Calculated properties

| Compound | Space group | Case | Functional | Number of unpaired spins in charge state 0 | Number of unpaired spins in charge state -1 | Number of unpaired spins in charge state -2 | Pb site-projected magnetic moment inside the PAW augmentation sphere, defect charge -1 [μB] |
|---|---|---|---|---|---|---|---|
| ZrSiO4 (zirconium(IV) silicate) | I41/amd, tetragonal | Pb replacing Zr (Pb_Zr) | r2SCAN | 0.0 | 1 | 0.0 | 0.38 |